First-principles data

Formula  Space group  Theory  Remark  Formation energy per atom [eV/atom]
Cd3 Pd4  R-3  PET-OMAD-S (machine-learned potential)  -  -0.37
Al4 Co1 Cu2  R-3m  AM05  doubtful: it includes the strain energy of another functional's geometry  -0.14
C3 Si2  Imm2  r²SCAN+rVV10  -  0.48
Ba3 Bi2 Se7  I4/mmm  LDA  doubtful: it includes the strain energy of another functional's geometry  -1.01
Sc3S4  I-43d  LDA  doubtful: it includes the strain energy of another functional's geometry  -2.02
CsSnSbBr6  P312  TM  -  -1.11
Ge1 Pb1 Pt10  Pmmm  HSE06  -  -0.18
La1 Li1 Se2  R-3m  MACE-MPA-0+D3(BJ) (machine-learned potential)  -  -1.77
Al1 Co4 Ti3  P4/mmm  SCAN  doubtful: it includes the strain energy of another functional's geometry  -0.61
Ga5 N3 Sb2  R3m  LDA  doubtful: it includes the strain energy of another functional's geometry  -0.40
Ba3 Ca1 Hf2 S8  P-3m1  r²SCAN  -  -2.08
Fe4 Ir1  I4/m  PET-OMat-S (machine-learned potential)  -  -0.04
C16H10CdN4O2  P-1  rVV10  -  -0.16
Ag1 Co3 Ti8  P4/mmm  HSE06  doubtful: it includes the strain energy of another functional's geometry  -0.26
As1 P3 Sb4 Y8  I4/mmm  PET-OMat-S (machine-learned potential)  -  -1.30
O3 Sc1  Cmcm  r²SCAN  -  -2.12